We ran r²SCAN+rVV10 on wurtzite Al$_{0.75}$Sc$_{0.25}$N doped with 8.33% La on the cation sites ((0001) film at -2% biaxial strain, one quasi-random Al32Sc12La4N48 cell, uniform polarization reversal through the layered hexagonal structure) (remark: this method missed its lab check; real films switch at far lower fields) and found that its intrinsic coercive field from the path's steepest slope (forward) is 40.0 MV/cm and its intrinsic coercive field from the path's steepest slope (backward) is 40.4 MV/cm.